{"compound": "C3H7N11O2", "space_group": "Cc, #9", "method": "r²SCAN+rVV10", "C 2p orbital occupancy per atom": 1.8, "centre of gravity of the occupied C 2p states with respect to the top of the valence band [eV]": -6.42, "H 1s orbital occupancy per atom": 0.4, "centre of gravity of the occupied H 1s states with respect to the top of the valence band [eV]": -7.53, "O 2p orbital occupancy per atom": 4.5, "centre of gravity of the occupied O 2p states with respect to the top of the valence band [eV]": -3.46}
{"compound": "LaGaI4", "space_group": "C2/m", "method": "r²SCAN+rVV10", "La 5d orbital occupancy per atom": 1.7, "La 4f orbital occupancy per atom": 0.2, "centre of gravity of the occupied La 4f states with respect to the top of the valence band [eV]": -1.87, "Ga 4s orbital occupancy per atom": 2.0, "centre of gravity of the occupied Ga 4s states with respect to the top of the valence band [eV]": -3.45, "Ga 4p orbital occupancy per atom": 1.1}
{"compound": "V4C2As", "space_group": "Pnma, #62", "method": "r2SCAN", "V 3d orbital occupancy per atom": 3.9, "occupied V 3d band center relative to the Fermi level [eV]": -2.66, "C 2p orbital occupancy per atom": 3.3, "occupied C 2p band center relative to the Fermi level [eV]": -4.51, "As 4s orbital occupancy per atom": 1.5, "occupied As 4s band center relative to the Fermi level [eV]": -12.49}
{"compound": "La3BeInS7", "space_group": "P63, #173", "method": "r2SCAN", "La 5d orbital occupancy per atom": 1.7, "La 4f orbital occupancy per atom": 0.2, "centre of gravity of the occupied La 4f states with respect to the top of the valence band [eV]": -1.24, "In 5s orbital occupancy per atom": 0.9, "centre of gravity of the occupied In 5s states with respect to the top of the valence band [eV]": -6.67, "In 5p orbital occupancy per atom": 1.6}
{"compound": "K2Ag2SnS4", "space_group": "P2/c, #13", "method": "r²SCAN+rVV10", "K 3p orbital occupancy per atom": 6.0, "centre of gravity of the occupied K 3p states with respect to the top of the valence band [eV]": -13.44, "Ag 4d orbital occupancy per atom": 9.8, "centre of gravity of the occupied Ag 4d states with respect to the top of the valence band [eV]": -2.99, "Sn 5s orbital occupancy per atom": 1.2, "centre of gravity of the occupied Sn 5s states with respect to the top of the valence band [eV]": -8.32}
{"compound": "SrIrAl6", "space_group": "P4/mmm, #123", "method": "r2SCAN", "Ir 5d orbital occupancy per atom": 8.3, "occupied Ir 5d band center relative to the Fermi level [eV]": -3.08, "Al 3p orbital occupancy per atom": 2.2, "occupied Al 3p band center relative to the Fermi level [eV]": -3.07}
{"compound": "Sr2PdGa3Al4", "space_group": "P-4m2, #115", "method": "r2SCAN", "Pd 4d orbital occupancy per atom": 9.4, "occupied Pd 4d band center relative to the Fermi level [eV]": -3.40, "Ga 4s orbital occupancy per atom": 1.1, "occupied Ga 4s band center relative to the Fermi level [eV]": -6.78, "Ga 4p orbital occupancy per atom": 2.6, "occupied Ga 4p band center relative to the Fermi level [eV]": -2.90}
{"compound": "TlInZrBr6", "space_group": "P-31c, #163", "method": "r²SCAN+rVV10", "Tl 6s orbital occupancy per atom": 2.0, "centre of gravity of the occupied Tl 6s states with respect to the top of the valence band [eV]": -4.07, "Tl 6p orbital occupancy per atom": 0.8, "In 5s orbital occupancy per atom": 1.9, "centre of gravity of the occupied In 5s states with respect to the top of the valence band [eV]": -2.14, "In 5p orbital occupancy per atom": 0.8}
{"compound": "FeNiCuGe2", "space_group": "Pmma, #51", "method": "r2SCAN", "Fe 3d orbital occupancy per atom": 6.9, "occupied Fe 3d band center relative to the Fermi level [eV]": -2.62, "Ni 3d orbital occupancy per atom": 8.9, "occupied Ni 3d band center relative to the Fermi level [eV]": -2.37, "Cu 3d orbital occupancy per atom": 9.7, "occupied Cu 3d band center relative to the Fermi level [eV]": -3.47}
{"compound": "LiTlRhF6", "space_group": "Cmm2", "method": "r2SCAN", "Tl 6s orbital occupancy per atom": 1.3, "centre of gravity of the occupied Tl 6s states with respect to the top of the valence band [eV]": -3.51, "Tl 6p orbital occupancy per atom": 0.5, "centre of gravity of the occupied Tl 6p states with respect to the top of the valence band [eV]": -5.14, "Rh 4d orbital occupancy per atom": 7.0, "centre of gravity of the occupied Rh 4d states with respect to the top of the valence band [eV]": -2.35}
{"compound": "Ca2Pd3Sn", "space_group": "R-3m, #166", "method": "r2SCAN", "Pd 4d orbital occupancy per atom": 9.5, "occupied Pd 4d band center relative to the Fermi level [eV]": -3.14, "Sn 5s orbital occupancy per atom": 1.4, "occupied Sn 5s band center relative to the Fermi level [eV]": -8.19, "Sn 5p orbital occupancy per atom": 3.3, "occupied Sn 5p band center relative to the Fermi level [eV]": -3.11}
{"compound": "CaIr2", "space_group": "P63/mmc, #194", "method": "r2SCAN", "Ir 5d orbital occupancy per atom": 8.1, "occupied Ir 5d band center relative to the Fermi level [eV]": -2.86}
{"compound": "C10H13Cl3CoN4", "space_group": "Cc, #9", "method": "r²SCAN+rVV10", "Co 3d orbital occupancy per atom": 7.3, "centre of gravity of the occupied Co 3d states with respect to the top of the valence band [eV]": -2.08, "C 2p orbital occupancy per atom": 2.6, "centre of gravity of the occupied C 2p states with respect to the top of the valence band [eV]": -5.51, "N 2p orbital occupancy per atom": 3.7, "centre of gravity of the occupied N 2p states with respect to the top of the valence band [eV]": -5.95}
{"compound": "C12H10O16Tb2", "space_group": "P-1, #2", "method": "r²SCAN+rVV10", "O 2p orbital occupancy per atom": 4.8, "centre of gravity of the occupied O 2p states with respect to the top of the valence band [eV]": -3.32}
{"compound": "VCo2Rh", "space_group": "P4/mmm, #123", "method": "r2SCAN", "V 3d orbital occupancy per atom": 3.9, "occupied V 3d band center relative to the Fermi level [eV]": -2.68, "Co 3d orbital occupancy per atom": 7.7, "occupied Co 3d band center relative to the Fermi level [eV]": -2.57, "Rh 4d orbital occupancy per atom": 8.3, "occupied Rh 4d band center relative to the Fermi level [eV]": -3.42}
{"compound": "Rb3GdP2S8", "space_group": "P21, #4", "method": "r²SCAN+rVV10", "S 3p orbital occupancy per atom": 4.7, "centre of gravity of the occupied S 3p states with respect to the top of the valence band [eV]": -2.24}
{"compound": "C14H13N2O6V", "space_group": "P-1, #2", "method": "r²SCAN+rVV10", "N 2p orbital occupancy per atom": 3.3, "centre of gravity of the occupied N 2p states with respect to the top of the valence band [eV]": -4.77, "H 1s orbital occupancy per atom": 0.7, "centre of gravity of the occupied H 1s states with respect to the top of the valence band [eV]": -5.98, "V 3d orbital occupancy per atom": 3.0, "centre of gravity of the occupied V 3d states with respect to the top of the valence band [eV]": -4.56}
{"compound": "La3Pd2Sn2", "space_group": "Pbcm, #57", "method": "r2SCAN", "La 5d orbital occupancy per atom": 2.1, "occupied La 5d band center relative to the Fermi level [eV]": -2.05, "La 4f orbital occupancy per atom": 0.2, "occupied La 4f band center relative to the Fermi level [eV]": -1.63, "Pd 4d orbital occupancy per atom": 9.3, "occupied Pd 4d band center relative to the Fermi level [eV]": -3.36}
{"compound": "Mg8In2Ga3", "space_group": "Cmmm, #65", "method": "r2SCAN", "In 5s orbital occupancy per atom": 1.6, "occupied In 5s band center relative to the Fermi level [eV]": -5.79, "In 5p orbital occupancy per atom": 3.6, "occupied In 5p band center relative to the Fermi level [eV]": -1.99, "Ga 4s orbital occupancy per atom": 1.6, "occupied Ga 4s band center relative to the Fermi level [eV]": -5.96}
{"compound": "Hf4Nb2Sn3C3", "space_group": "C2/c, #15", "method": "r2SCAN", "Hf 5d orbital occupancy per atom": 3.0, "Nb 4d orbital occupancy per atom": 4.1, "occupied Nb 4d band center relative to the Fermi level [eV]": -3.12, "Sn 5s orbital occupancy per atom": 1.4, "occupied Sn 5s band center relative to the Fermi level [eV]": -8.02, "Sn 5p orbital occupancy per atom": 2.7}
{"compound": "Ti5In2Bi", "space_group": "I4/mmm, #139", "method": "r2SCAN", "Bi 6s orbital occupancy per atom": 1.6, "occupied Bi 6s band center relative to the Fermi level [eV]": -12.12, "Bi 6p orbital occupancy per atom": 3.7, "occupied Bi 6p band center relative to the Fermi level [eV]": -4.02}
{"compound": "Fr5ReO6", "space_group": "C2/m, #12", "method": "r2SCAN", "Re 5d orbital occupancy per atom": 3.9, "centre of gravity of the occupied Re 5d states with respect to the top of the valence band [eV]": -4.02, "O 2p orbital occupancy per atom": 5.1, "centre of gravity of the occupied O 2p states with respect to the top of the valence band [eV]": -1.60}
{"compound": "CoPtZnGa", "space_group": "F-43m", "method": "r2SCAN", "Ga 4s orbital occupancy per atom": 1.3, "occupied Ga 4s band center relative to the Fermi level [eV]": -7.77, "Ga 4p orbital occupancy per atom": 2.8, "occupied Ga 4p band center relative to the Fermi level [eV]": -4.35}
{"compound": "Tl2BaI4", "space_group": "Cmmm, #65", "method": "r²SCAN+rVV10", "Tl 6s orbital occupancy per atom": 2.0, "centre of gravity of the occupied Tl 6s states with respect to the top of the valence band [eV]": -4.29, "Tl 6p orbital occupancy per atom": 1.0, "Ba 5p orbital occupancy per atom": 6.0, "centre of gravity of the occupied Ba 5p states with respect to the top of the valence band [eV]": -12.91, "I 5p orbital occupancy per atom": 5.5}
{"compound": "CuV4S8", "space_group": "F-43m, #216", "method": "r2SCAN", "Cu 3d orbital occupancy per atom": 9.5, "occupied Cu 3d band center relative to the Fermi level [eV]": -2.29, "V 3d orbital occupancy per atom": 3.7, "occupied V 3d band center relative to the Fermi level [eV]": -2.45, "S 3p orbital occupancy per atom": 4.6, "occupied S 3p band center relative to the Fermi level [eV]": -3.36}
{"compound": "Hg4ZnTe5", "space_group": "R3m", "method": "r²SCAN+rVV10", "Te 5p orbital occupancy per atom": 4.9, "occupied Te 5p band center relative to the Fermi level [eV]": -2.59}
{"compound": "Ni6(P3O10)(P2O7)2", "space_group": "P21/m, #11", "method": "r²SCAN+U", "Ni 3d orbital occupancy per atom": 8.1, "occupied Ni 3d band center relative to the Fermi level [eV]": -2.56, "P 3p orbital occupancy per atom": 1.1, "occupied P 3p band center relative to the Fermi level [eV]": -5.75, "O 2p orbital occupancy per atom": 5.1, "occupied O 2p band center relative to the Fermi level [eV]": -3.35}
{"compound": "TiPdSb", "space_group": "Pnma", "method": "r2SCAN", "Ti 3d orbital occupancy per atom": 2.9, "occupied Ti 3d band center relative to the Fermi level [eV]": -1.81, "Pd 4d orbital occupancy per atom": 9.4, "occupied Pd 4d band center relative to the Fermi level [eV]": -3.91, "Sb 5s orbital occupancy per atom": 1.5, "occupied Sb 5s band center relative to the Fermi level [eV]": -10.82}
{"compound": "Zn2Ni3O8", "space_group": "C2/m, #12", "method": "r²SCAN+U", "Zn 3d orbital occupancy per atom": 9.9, "centre of gravity of the occupied Zn 3d states with respect to the top of the valence band [eV]": -4.68, "Ni 3d orbital occupancy per atom": 7.9, "centre of gravity of the occupied Ni 3d states with respect to the top of the valence band [eV]": -4.07, "O 2p orbital occupancy per atom": 5.0, "centre of gravity of the occupied O 2p states with respect to the top of the valence band [eV]": -3.43}
{"compound": "CaAg2Au4Ga", "space_group": "R-3m, #166", "method": "r2SCAN", "Ag 4d orbital occupancy per atom": 9.9, "occupied Ag 4d band center relative to the Fermi level [eV]": -4.73, "Au 5d orbital occupancy per atom": 9.7, "occupied Au 5d band center relative to the Fermi level [eV]": -4.61, "Ga 4s orbital occupancy per atom": 1.4, "occupied Ga 4s band center relative to the Fermi level [eV]": -6.64}
{"compound": "Fe2PtCl8", "space_group": "C2/m, #12", "method": "r²SCAN+U+rVV10", "Fe 3d orbital occupancy per atom": 5.9, "centre of gravity of the occupied Fe 3d states with respect to the top of the valence band [eV]": -5.79, "Pt 5d orbital occupancy per atom": 8.6, "centre of gravity of the occupied Pt 5d states with respect to the top of the valence band [eV]": -1.62, "Cl 3p orbital occupancy per atom": 5.4, "centre of gravity of the occupied Cl 3p states with respect to the top of the valence band [eV]": -2.35}
{"compound": "KGdTa2O7", "space_group": "P4/mmm, #123", "method": "r2SCAN", "K 3p orbital occupancy per atom": 6.0, "centre of gravity of the occupied K 3p states with respect to the top of the valence band [eV]": -12.03, "Gd 5d orbital occupancy per atom": 1.1, "centre of gravity of the occupied Gd 5d states with respect to the top of the valence band [eV]": -3.07, "Gd 4f orbital occupancy per atom": 7.1, "centre of gravity of the occupied Gd 4f states with respect to the top of the valence band [eV]": -3.83}